First-principles data

r2SCAN on r2SCAN+rVV10 geometries predicts that a surface Zr atom (bonded to 6 O, and to Br of the adsorbate; 1.6 Å below the adsorbate-free surface's top heavy atom) beside intact adsorbed HBr on hydroxylated monoclinic ZrO2(-111), with 4.5 bridging OH per nm² (coverage 0.75 per nm²) (remark: at best metastable, as a reacted form is lower) has a Bader charge of Zr (ground state) of 2.62 e and a Bader charge of Zr (with the core hole, counting its charge) of 2.67 e.